When Zr2AlC MAX phase is calculated with SCAN, the average DOS within approximately ±0.2 eV of the Fermi level is 0.302 states/eV per atom.
When MgLaAu2Zn2 (P-3m1, #164) is calculated with rev-vdW-DF2, the atomic volume is 20 A^3/atom.
When HfScZn2 (Fm-3m, #225) is calculated with rSCAN, the average DOS within approximately ±0.2 eV of the Fermi level is 0.808 states/eV per atom and the Fermi velocity averaged over the Fermi surface is 2.710 10⁵ m/s.
We ran OFR2 on ZrPb (Cmcm, #63) (remark: doubtful) and found that its Fermi velocity averaged over the Fermi surface is 3.198 10⁵ m/s.